Computed values

formula & symmetry & theory & 44 component of the elastic stiffness tensor in Voigt notation [GPa] & 55 component of the elastic stiffness tensor in Voigt notation [GPa] & 66 component of the elastic stiffness tensor in Voigt notation [GPa] & 15 component of the elastic stiffness tensor in Voigt notation [GPa] & 25 component of the elastic stiffness tensor in Voigt notation [GPa] & 35 component of the elastic stiffness tensor in Voigt notation [GPa] \\
\hline
monoclinic F1 Mo1 O4 Tb1 & P21/c, #14 & r²SCAN & 35.6 & 42.4 & 38.9 & -3.1 & 4.1 & -12.8 \\